DFT-HSE06 predicts that a (11-20)-oriented surface of YbCsS₂ (R-3m) (d_slab = 5.9 Å) has a surface energy of 0.6 J/m².
SOGGA predicts that Au substituting for Ni (site 3 of 3) in CoPdNi6 (Cmmm) (1 in 24) has a density of states within about 0.4 eV of the Fermi level of 1.429 states/eV per atom, a spin polarisation near the Fermi level of -67.68 %, a net spin moment of the cell of 23.17 μB and a largest spin moment on one atom of 1.848 μB.